First-principles data

| Compound | Symmetry | Functional | Result |
|---|---|---|---|
| ZnMnO3 | C2/m | r²SCAN+U | 3d orbital population per Zn atom (occupied states) 9.9; normalized first moment of the occupied Zn 3d projected density of states about the VBM -4.66 eV; 3d orbital population per Mn atom (occupied states) 4.8; normalized first moment of the occupied Mn 3d projected density of states about the VBM -3.88 eV; 2p orbital population per O atom (occupied states) 5.1; normalized first moment of the occupied O 2p projected density of states about the VBM -2.98 eV |
| Au2HfTe3 | P21/m | r²SCAN+rVV10 | 5d orbital population per Au atom (occupied states) 9.6; DOS-weighted average of E − EF over occupied Au 5d states -5.42 eV; 5d orbital population per Hf atom (occupied states) 3.0; DOS-weighted average of E − EF over occupied Hf 5d states -3.66 eV; 5s orbital population per Te atom (occupied states) 1.8; DOS-weighted average of E − EF over occupied Te 5s states -11.99 eV |